DFT results

Within PBE, M'-LuTaO4 in P2/c (+1% uniaxial strain along [010]) is found to have an average electron effective mass of 2.00 m₀.
Within r2SCAN, SnCsBrI2 perovskite in P4/mmm, no. 123 is found to have an average electron effective mass of 0.09 m₀.
scheelite-type ReAgO4 ((100) plane strained biaxially by +3.6%, remaining dimensions unchanged) was studied in PBEsol, where its average electron effective mass equals 0.98 m₀.
Experiment gives SiO2 (amorphous) an electron mass of 0.5 m_e (film, tunnelling effective mass, thermally grown thin oxide, Fowler-Nordheim tunnelling). Within r2SCAN, beta-quartz SiO2 (uniaxial strain ε = +2% along [0001]) is found to have an average electron effective mass of 0.52 m₀.
TiSiO4 in Pmma (+1.5% biaxial strain in the (001) plane) was studied in vdW-DF-cx, where its average electron effective mass equals 1.30 m₀.
ordered AgTa0.5Nb0.5O3 in R3, no. 146 was studied in PW91, where its average electron effective mass equals 0.63 m₀.
Within PBEsol, SnSi2O6 in C222, no. 21 (at p = 12 GPa) is found to have an average electron effective mass of 0.50 m₀.
Within r²SCAN+D3(BJ), BiLiO2 in P-6m2, no. 187 (remark: doubtful) is found to have an average electron effective mass of 1.86 m₀.
Within rev-vdW-DF2, GaSc2N3 in P-3m1, no. 164 (biaxially strained by +2.4% in the (0001) plane) is found to have an average electron effective mass of 0.42 m₀.
Sn2LaKO6 in P4/mmm, no. 123 (ε = +3% along [001], all other strain components zero) was studied in PBEsol, where its average electron effective mass equals 0.19 m₀.
Sc2SbFeO6 in Cm, no. 8 was studied in PBEsol (remark: doubtful), where its average electron effective mass equals 4.67 m₀.
ordered AlP0.5As0.25Sb0.25 in Pmm2, no. 25 (biaxially strained by -2% in the (010) plane) was studied in r2SCAN (remark: doubtful), where its average electron effective mass equals 0.27 m₀.
Within AM05, HfZr2SiO8 in Pmm2 is found to have an average electron effective mass of 0.41 m₀.
Within PBEsol, ordered PbS0.8Te0.2 in I-4m2, no. 119 is found to have an average electron effective mass of 0.65 m₀.
Within revPBE+D3(BJ), BaSr3Si4N8 in Cm (+3% biaxial strain in the (001) plane) is found to have an average electron effective mass of 0.41 m₀.
Within PBE+D3(BJ), AlP in R-3m, no. 166 (fixed GaP cell) is found to have an average electron effective mass of 0.22 m₀.